Computed values

OH- and NH-terminated β-Si<sub>3</sub>N<sub>4</sub>(0001) (6.0 OH/nm², 6.0 NH/nm²), reaction O-[C3H9Si]* + Hf(NMe2)4 → O-Hf(NMe2)3* + [C3H9Si]NMe2 (Hf(NMe2)4 = tetrakis(dimethylamido)hafnium) at a full inhibitor layer of (dimethylamino)trimethylsilane (bound by SiMe3(NMe2) + H* → SiC3H9* + C2H7N; 2.0 per nm²), less one molecule per cell,, 1.50 nm² cell, gas at 10 Pa
functional: transition-state theory on optB88-vdW//r²SCAN+rVV10
remark: not checked against measurements; an unconfirmed saddle; the slab has a lower form; with estimated vibrations
common logarithm of the forward reaction rate coefficient (per second, from the adsorbed state) at 250 °C: -12.5

a-HfO<sub>2</sub> with a surface OH coverage of 6.7 per nm², reaction HfCl4 → HfCl3* + Cl* at a full inhibitor layer of 2,2,6,6-tetramethyl-3,5-heptanedione (enol) (bound by Hthd + OH* → C11H19O2* + H2O; 1.7 per nm²), 1.19 nm² cell, gas at 10 Pa
functional: transition-state theory on optB88-vdW//r²SCAN+rVV10
remark: not checked against measurements; from a constrained structure, not a true saddle; one patch of a glass that a learned potential made; the top may be a constrained point on the way into the layer; with estimated vibrations
common logarithm of the forward reaction rate coefficient (per second, from the adsorbed state) at 250 °C: -1.7

a-SiO<sub>2</sub> with a surface OH coverage of 4.1 per nm², reaction O-H* + HfCl4 → O-HfCl3* + HCl at a full inhibitor layer of 1,2,4-triazole (bound by triazole + OH* → C2H2N3* + H2O; 3.4 per nm²), 1.45 nm² cell, gas at 10 Pa
functional: transition-state theory on HSE06-D3(BJ)//r²SCAN+rVV10
remark: not checked against measurements; one patch of a glass that a learned potential made; the slab has a lower form; with estimated vibrations
common logarithm of the forward reaction rate coefficient (per second, from the adsorbed state) at 250 °C: -11.4

bare Ru(0001), reaction Hf(NEtMe)4 → C12H31HfN4* + H* (by C-H scission; Hf(NEtMe)4 = tetrakis(ethylmethylamido)hafnium) at a full inhibitor layer of aniline (bound by aniline → C6H6N* + ½ H2; 1.9 per nm²), 1.57 nm² cell, gas at 10 Pa
functional: transition-state theory on rev-vdW-DF2//r²SCAN+rVV10
remark: not checked against measurements; with estimated vibrations
common logarithm of the forward reaction rate coefficient (per second, from the adsorbed state) at 250 °C: 3.2

a-Al<sub>2</sub>O<sub>3</sub> with a surface OH coverage of 7.2 per nm², reaction O-[C3H9Si]* + Hf(NMe2)4 → O-Hf(NMe2)3* + [C3H9Si]NMe2 (Hf(NMe2)4 = tetrakis(dimethylamido)hafnium) at a full inhibitor layer of (dimethylamino)trimethylsilane (bound by SiMe3(NMe2) + H* → SiC3H9* + C2H7N; 2.7 per nm²), less one molecule per cell,, 1.11 nm² cell, gas at 10 Pa
functional: transition-state theory on HSE06-D3(BJ)//r²SCAN+rVV10
remark: not checked against measurements; one patch of a glass that a learned potential made; the slab has a lower form; with estimated vibrations
common logarithm of the forward reaction rate coefficient (per second, from the adsorbed state) at 250 °C: -4.0

clean W(110) surface, reaction [CH2O]* + Hf(MeCp)2Me(OMe) → Me* + [CH2O]Hf(MeCp)2(OMe)* (Hf(MeCp)2Me(OMe) = methoxo(methyl)bis(methylcyclopentadienyl)hafnium) at a full inhibitor layer of trimethoxy(propyl)silane (bound by Si(nPr)(OMe)3 → SiC5H13O2* + CH2O* + ½ H2; 2.0 per nm²), 1.48 nm² cell, gas at 10 Pa
functional: transition-state theory on optB88-vdW//r²SCAN+rVV10
remark: not checked against measurements; from a constrained structure, not a true saddle; with estimated vibrations
common logarithm of the forward reaction rate coefficient (per second, from the adsorbed state) at 250 °C: -8.7